According to harmonic transition-state theory on RPBE//rev-vdW-DF2, the reaction H2O* + O* → 2 OH* on Ni-terminated δ-Ni2Si(100) (axes b < a < c) has a log10 of the forward rate constant in s⁻¹ (200 °C, per site at unit coverages) of 6.4, a log10 of the forward rate constant in s⁻¹ (300 °C, per site at unit coverages) of 7.2, a log10 of the forward rate constant in s⁻¹ (400 °C, per site at unit coverages) of 7.8 and a log10 of the backward rate constant in s⁻¹ (300 °C, per site at unit coverages) of 6.4.

At the harmonic transition-state theory on r²SCAN+rVV10//rev-vdW-DF2 level, the reaction H2* + Cl* → HCl* + H* on Al-terminated γ-TiAl(110) (remark: the same calculation in rev-vdW-DF2 missed its lab check on barriers; a lower path, on which other bonds change too, may exist; the slab's lower magnetic state isn't used) shows a log10 of the forward rate constant in s⁻¹ (200 °C, per site at unit coverages) of -5.0, a log10 of the forward rate constant in s⁻¹ (300 °C, per site at unit coverages) of -2.3, a log10 of the forward rate constant in s⁻¹ (400 °C, per site at unit coverages) of -0.4 and a log10 of the backward rate constant in s⁻¹ (300 °C, per site at unit coverages) of 4.2.